Calculated properties

Calculations on P_Al in w-AlN (charge -1, spin 1/2, about Cs symmetry, nucleus: Al with 4 N at 1.88 to 1.90 Å, 5.03 Å from the atom with the most spin, mean of 2 alike) with HSE06 (remark: this charge is never the stable one) yield a ²⁷Al nuclear quadrupole coupling constant (NQCC) of 1.60 MHz, a quadrupolar asymmetry parameter ηQ of 0.48, a Voronoi spin population of the atom of 0.003 electrons, an integrated s spin density inside the atomic PAW sphere of 0.001 electrons and a p-orbital spin population in the atom's PAW sphere of 0.001 electrons.

Calculations on Fe_Al in α-Al2O3 (charge +2, spin 3/2, about C3 symmetry, nucleus: Al with 6 O at 1.85 to 1.95 Å, 3.3 Å from the atom with the most spin, mean of 3 alike) with HSE06 yield a ²⁷Al nuclear quadrupole coupling constant (NQCC) of 3.72 MHz, a quadrupolar asymmetry parameter ηQ of 0.65, a Voronoi spin population of the atom of 0.003 electrons, a p-orbital spin population in the atom's PAW sphere of 0.001 electrons and a d contribution to the site's PAW-sphere spin magnetisation of 0.001 electrons.